Simulation summary

1. Bi2 In1 in P6/mmm, no. 191: DFT (LDA) volume per atom 30 Å^3/atom